Within RPBE//r2SCAN+rVV10, the etch step (*N)Si(OH)3 + H2O(g) → *NH + Si(OH)4(g) (H2O breaking the last Si-N back bond, with a neighbouring group of the surface as the proton's relay; once the site has reacted with 2 H2O) on amorphous Si3N4 with 4.3 NH2 and 4.3 NH per nm² (at the Si that starts bonded to O at 1.63, O at 1.64, O at 1.64 and N at 1.71 Å, whose 1.71 Å bond breaks, 1.16 nm² cell) (remark: not checked against measurements; its edge-sharing tetrahedra may be unusually reactive; one patch of a glass that a learned potential made; one site of one small amorphous model; the surface is metastable, as it has a lower form) is found to have a reaction energy (from the separated reactants to the separated products) of 0.17 eV and a reaction energy (from the separated reactants to the adsorbed products, before desorption) of -0.22 eV.

Within r2SCAN+rVV10//rev-vdW-DF2, Al(N(CH$_3$)$_2$)3* → Al(N(CH$_3$)$_2$)2* + N(CH$_3$)$_2$* on the Al-terminated (100) surface of RuAl with 16.1 O/nm² preadsorbed (simulation cell of 1.61 nm² in the surface plane) (remark: the same calculation in rev-vdW-DF2 missed its lab check on clean surfaces' barriers; the surface itself rearranges; the layer rearranges into a lower form than its reference; counts from the reactant's rearranged layer; the top may be too high, as its layer is in a higher form than the reactant's; may include a further rebuilding of the surface; only an estimate, as no saddle converged) is found to have an activation barrier from the adsorbed reactant of 1.97 eV.

an isolated Ag adatom on strained Rh(111) (in-plane ε$_{xx}$ = ε$_{yy}$ = −3%) was studied in GGA-PBEsol, where its distance to the nearest Rh atom (at its lowest site) equals 2.68 Å, its height above the clean surface's outermost atom (at its lowest site) equals 2.21 Å, its Bader charge (at its lowest site) equals 0.15 e, its magnitude of its Hirshfeld spin moment (at its lowest site) equals 0.00 μB and its energy in the hcp hollow less that in the fcc hollow equals 0.022 eV.

Within HISS, As incorporated on the Si sublattice complexed with C incorporated on the O sublattice in alpha-quartz SiO$_2$ in P3$_2$21, no. 154 (M$_{tot}$ = 1 μ_B at q = 0, M$_{tot}$ = 0 μ_B at q = -1) (remark: it has rearranged away from the named sites; such values missed their lab check) is found to have an emission width at 0 K (electron capture at charge 0) of 0.64 eV and an emission width at 0 K (hole capture at charge -1) of 0.64 eV.

An O atom (bonded to 2 Ga and 1 Zn; 3.10 Å from the defect) at an O vacancy holding one H (charge +1; as H on metal; the missing O was bonded to 1 Ga and 2 Zn; nearest metals Ga at 1.7 Å, Zn at 2.0 Å, Zn at 2.2 Å, Zn at 2.9 Å and Zn at 3.8 Å) in amorphous Ga-Zn oxide (Ga:Zn = 1:1) was studied in LAK on r2SCAN geometries (remark: such values missed their lab check; a learned potential made the glass), where its quadrupole coupling C_Q of ¹⁷O equals 4.42 MHz.

Within rev-vdW-DF2, P-doped Ru(0001)/bilayer graphene coincidence interface (1 solute per 0.82 nm², 13:16 surface-cell coincidence, twist 13.9°, graphene strain -1% and -1%) (remark: the same calculation in r2SCAN missed its lab check; an idealized interface, with no sites tried inside the graphene) is found to have a Rice-Wang change in the work of separation per solute atom (negative if embrittling) (solute on the Ru fracture surface) of -0.66 eV.

An O atom (bonded to 2 Ga and 1 Zn at 1.80 to 2.01 Å) in amorphous Ga-Zn oxide (Ga:Zn = 1:2) (defect-free, quenched sample 4) was studied in LAK on r2SCAN geometries (remark: such values missed their lab check; a learned potential made the glass; the sign means little, as η is near 1), where its quadrupole coupling C_Q of ¹⁷O equals -4.44 MHz.

Within r²SCAN, an O atom (bonded to 1 In and 3 Zn; 2.68 Å from the defect) at an O vacancy holding one H (charge -1; as H on metal; the missing O was bonded to 1 In and 3 Zn; nearest metals Zn at 1.6 Å, Zn at 1.9 Å, In at 2.1 Å, Zn at 2.5 Å and Zn at 3.1 Å) in amorphous In-Zn-O with In:Zn = 1:5 (remark: not checked against measurements; a learned potential made the glass; it may ionize in a larger cell; metals trap two of the electrons, and in HSE06 such forms are almost never as stable as charge +1; without the cell's charged background, about 0.2 eV higher per unit of positive charge; with the core hole its sign may differ) is found to have an initial-state O 1s binding-energy shift (relative to its element's mean in the defect-free film) of -0.05 eV and an initial-state O 1s binding-energy shift (relative to the same atom without the defect) of -0.29 eV.

The reaction O-Sn(OMe)3* + H2O → O-Sn(OH)(OMe)2* + MeOH (co-reactant's ligand exchange; following O-H* + Sn(OMe)4 → O-Sn(OMe)3* + MeOH; the grafted Sn is bonded to two O of the surface) on hydroxylated bixbyite In$_2$O$_3$(111) with 3.4 bridging OH/nm² (1.78 nm² slab cell) was studied in r2SCAN+rVV10, where its zero-point correction to the activation barrier (from the adsorbed state) equals -0.05 eV, its zero-point correction to the transition-state energy (relative to the separated reactants) equals 0.04 eV, its zero-point correction to the adsorption energy before reaction equals 0.09 eV and its zero-point correction to the reaction energy (from the separated reactants to the separated products) equals 0.04 eV.

Within rev-vdW-DF2, CH$_3$CH(CH$_3$)OH* → CH$_3$CH(CH$_2$)OH* + H* on Ru(0001) precovered with 5.9 CH$_3$/nm² (simulation cell of 1.02 nm² in the surface plane) is found to have a C-H distance in the transition state (breaking bond) of 1.50 Å, a magnitude of the transition state's imaginary frequency (rigid slab) of 988 cm-1, a net Bader charge on the adsorbate in the transition state of -0.15 e and a zero-point correction to the forward barrier of -0.13 eV.

substitutional P on the Ta site in amorphous Ta$_{50}$Si$_{20}$N$_{30}$ (unweighted average over sites) was studied in PBEsol on r2SCAN geometries (remark: not checked against measurements; a learned potential made the glass), where its substitution energy (against bulk P and bulk Ta) equals 1.60 eV.

gaseous SnMe3(OH) (name: hydroxotrimethyltin) was studied in G0W0@ωB97X-D3(BJ)//ωB97X-D3(BJ) (remark: not checked against measurements), where its binding energy of occupied level 8 (counted from the highest, with levels of like energy grouped) equals 16.4 eV, its binding energy of occupied level 9 (counted from the highest, with levels of like energy grouped) equals 22.1 eV, its binding energy of occupied level 10 (counted from the highest, with levels of like energy grouped) equals 22.6 eV and its binding energy of occupied level 11 (counted from the highest, with levels of like energy grouped) equals 29.5 eV.

Al incorporated on the Si sublattice in ZrSiO$_4$ in I4$_1$/amd, no. 141 (charge +1, spin 1, about C2 symmetry, nucleus: Zr with 8 O at 2.06 to 2.30 Å, 2.22 Å from the atom with the most spin, mean of 2 alike) was studied in HSE (remark: a lower, rearranged state exists; the sign means little, as η is near 1), where its quadrupole coupling eQVzz/h of ⁹¹Zr equals -15.3 MHz and its field-gradient asymmetry η equals 0.98.

Within GGA-PBEsol, BaZrO$_3$ (perovskite, 8 f.u.) with 1 La-for-Ba and 1 Na-for-Ba substitutions (lowest-energy ordering found, stress-free, P-4m2 symmetry, pseudocubic a ≤ b ≤ c, single-domain clamped crystal at 0 K) (remark: the same calculation in r2SCAN+rVV10 missed its lab check) is found to have a mean static permittivity of 57.9, a static permittivity along a of 54.1, a static permittivity along b of 54.1 and a static permittivity along c of 65.5.

Within r2SCAN ΔSCF on r2SCAN+rVV10 geometries, a C atom (bonded to H and 2 C, and to Ir of the surface; C-C 1.45 to 1.50 Å, C-surface Ir 2.18 Å) of intact adsorbed Ir(acac)3 on bare Ir(111) (coverage 0.63 per nm²) (remark: not checked against measurements) is found to have a core-level C 1s binding-energy shift (relative to C bonded to H and 2 C in gaseous Ir(acac)3, after adding the adsorbate-free surface's work function) of 0.08 eV, an initial-state part of the C 1s shift (relative to C bonded to H and 2 C in gaseous Ir(acac)3, after adding the adsorbate-free surface's work function) of 2.47 eV and a final-state (screening) part of the C 1s shift (relative to C bonded to H and 2 C in gaseous Ir(acac)3, after adding the adsorbate-free surface's work function) of -2.39 eV.

Within ωB97X-D3(BJ), gaseous SbMe2(OSiMe3)⁺ (doublet, cation of: dimethyl(trimethylsiloxo)antimony) is found to have a Sb-C distance (center to ligand) of 2.110 Å, a Sb-O distance of 1.876 Å, a C-Sb-C angle of 110 degrees, a smallest C-Sb-O angle of 102 degrees and a largest C-Sb-O angle of 107 degrees.